Computed values

Calculations on P63mc MgTe(10-10) on P42/mnm MgF2(100) with r2SCAN+rVV10 with HSE06 band edges yield a hole barrier from MgTe into MgF2 of 5.50 eV and an electron barrier from MgF2 into MgTe of -1.02 eV. With r2SCAN+rVV10 with HSE06 band edges, we obtain for F-43m InP(111)B on P63/mmc WS2(0001) a hole barrier from InP into WS2 of 0.62 eV and an electron barrier from WS2 into InP of 0.50 eV.